Computed values

Calculations on D022 NbAl3 with DFT (r2SCAN) yield a rms displacement along one axis at 0 K (Nb) of 0.031 Å and a rms displacement along one axis at 0 K (Al) of 0.049 Å.
Calculations on hole-type charge carriers in monoclinic Hg2ZnSe3 (Cc) with r2SCAN with spin–orbit coupling (remark: The undoped crystal's own electrons and holes change the coefficient by 10 μV/K or more up to 10¹⁹ per cm³ at 300 K, up to 10²⁰ at 600 K and up to 10²⁰ at 900 K, and the second set's often at heavier doping and lower temperature too. Those values, of which some even have their sign reversed, hang on the gap, and on giving electrons and holes the same relaxation time. r2SCAN usually makes a gap too narrow. HSE06 gives these bands a gap of 0.47 eV) yield a Seebeck coefficient at 300 K (doping 1e+18 per cm³) of -26 μV/K, a Seebeck coefficient at 300 K (doping 1e+19 per cm³) of 220 μV/K, a Seebeck coefficient at 300 K (doping 1e+20 per cm³) of 127 μV/K and a Seebeck coefficient at 300 K (doping 1e+21 per cm³) of 50 μV/K.
With DFT (r2SCAN), we obtain for Ba3Bi2O6 (I4/mmm) a mean longitudinal polar phonon of 50 meV.
With DFT (r2SCAN), we obtain for Pb(OH)Br (Pnma) a mean on site force constant (Pb) of 87 N/m, a mean on site force constant (O) of 341 N/m, a mean on site force constant (H) of 276 N/m and a mean on site force constant (Br) of 31 N/m.
With DFT (r2SCAN), we obtain for orthorhombic La2AgInS5 (Cmc2_1) a powder d of 5.55 pm/V, a largest d with pump and harmonic polarised alike of 9.59 pm/V and a Miller ratio of 0.020 pm/V.
Calculations on X1-Lu2SiO5 with DFT (r2SCAN) yield an electronic permittivity of 3.50, an ionic permittivity of 7.92, a refractive index of 1.87, a birefringence of 0.025, a reflectance below the gap of 0.092 and an electronic polarisability of 10.5 Å³ per formula unit. Experiment gives Lu2SiO5 (C2/c) a refractive index of 1.82 (mean index).
Calculations on monoclinic Al2Te5 (C2/m) (at 600 K) with r2SCAN+rVV10 yield a cubic forces at classical thermal displacements percent of harmonic of 26, a four phonon percent of heat carrying phonons scattering of 19 and a tunnelling percent of conductivity of 6.
Calculations on La4Ti3O12 (R-3) (at 300 K) with DFT (r2SCAN) yield a median free path (heat carriers) of 24 nm, a median speed (heat carriers) of 3.0 km/s and a median lifetime (heat carriers) of 6.2 ps.
Calculations on orthorhombic KBaPS4 (Pnma) with r2SCAN+rVV10 yield a highest phonon frequency of 590 cm-1, a highest longitudinal phonon frequency at gamma of 590 cm-1, a mean phonon frequency of 213 cm-1, a Debye temperature of the mean phonon frequency of 408 K, a widest phonon gap of 122 cm-1 and a zero point energy of 39.6 meV/atom.
Calculations on rhombohedral BaNi2Ga (R-3m) with DFT (r2SCAN) yield a plasma energy of 3.7 eV, a root mean square Fermi speed of 0.51 ×10⁶ m/s, a coupling weighted logarithmic mean phonon energy of 12 meV, a coupling weighted root mean square phonon energy of 15 meV, a lambda times mean square phonon energy of 59 meV² and a phonon energy below which half of lambda lies of 13 meV.
With r2SCAN+rVV10, we obtain for orthorhombic ScInTe3 (Cmc2_1) (at 600 K) a median free path (heat carriers) of 24 nm, a median speed (heat carriers) of 1.6 km/s and a median lifetime (heat carriers) of 14 ps.
Calculations on tetragonal MgHgSi2P4 (I-4) with DFT (r2SCAN) (remark: signs depend on the cell's orientation) yield an electrons' part of the Pockels coefficient (r63) of 3.04 pm/V, an electrons' part of the Pockels coefficient (r41) of 3.20 pm/V, an electrons' part of the Pockels coefficient (r13) of -0.10 pm/V and an electrons' part of the Pockels coefficient (r51) of -0.11 pm/V.